First-principles data

| compound | case | theory | remark | result |
|---|---|---|---|---|
| oxidative addition NiCl$_{2}$(g) + H$_{2}$(g) → NiH$_{2}$Cl$_{2}$(g) | - | ωB97M-V on a saddle from the learned potential OrbMol-v2 | not checked against measurements; DFT didn't confirm this saddle | transition-state electronic energy relative to the separated reactants (quintet path, step 1 of 2) 533.5 kJ/mol; transition-state electronic energy relative to the separated reactants (quintet path, step 2 of 2) 429.9 kJ/mol |
| the gas-phase oxidative addition CuI + SiH2Cl2 → CuH(SiHCl2)I | - | ωB97M-V on a saddle from the learned potential OrbMol-v2 | not checked against measurements; DFT didn't confirm this saddle | transition-state electronic energy relative to the separated reactants (triplet path) 278.2 kJ/mol |
| gas-phase reaction RuO4 + Si(NH2)(OSiH3)3 → RuO3(OSi(OSiH3)3)(NH2) | second reactant: a molecular model of an amino group on oxide; surface modeled: silicon oxynitride | PW6B95-D3(BJ) on a saddle from the learned potential OrbMol-v2 | not checked against measurements; DFT didn't confirm this saddle | electronic energy of the transition state for step 1 of 2 on the singlet pathway relative to the separated reactants 9.8 kJ mol⁻¹ |
| the gas-phase oxidative addition Pt(CH3)2 + HCl → PtH(CH3)2Cl | - | r2SCAN-D4 on a saddle from the learned potential OrbMol-v2 | not checked against measurements; DFT didn't confirm this saddle | electronic energy of the transition state for step 2 of 2 on the singlet pathway relative to the separated reactants -64.3 kJ mol⁻¹ |